Computed values

Within DFT-HSE06, a 2D sheet of GeBi2Se4 (remark: doubtful) is found to have a conduction band minimum below the vacuum level of 5.7 eV.
Within revPBE, a sheet of Sn3V2O8 (+1.2% biaxial strain in its plane) is found to have a conduction band minimum below the vacuum level of 3.1 eV.